DFT results

At the r2SCAN on HSE06 geometries level, a vacancy of Al next to a vacancy of O in θ-Al2O3 (C2/m) (charge +2, spin 3/2, on the Al site with 4 O at a mean 1.77 Å and the O site with 3 Al at a mean 1.83 Å, about Cs symmetry, nucleus: Al with 6 O at 1.85 to 2.02 Å, 1.91 Å from the atom with the most spin, mean of 2 alike) (remark: the ground state is unsure) shows an aluminum-27 nuclear quadrupole coupling eQV_zz/h of 3.23 MHz and a net spin within the atom's Voronoi cell of -0.007 electrons.